| crystal | symmetry | system | theory | result |
|---|---|---|---|---|
| PdZnLa₂O₆ | R3̄ | - | PBEsol | lowest zone-centre optic mode frequency (negative when imaginary) 38.35 cm⁻¹ |
| ScY₂ | Cmcm | - | r2SCAN+SOC | N(E) within ~0.4 eV of EF 1.660 states/eV per atom |
| Ga₄InP₃As₂ | Imm2 | on the lattice of InAl4P3As2 | PBEsol | calculated direct band gap 0.815 eV |
| AlCuNiZr | P6̄m2 | - | WC | heat of formation -0.5 eV per atom |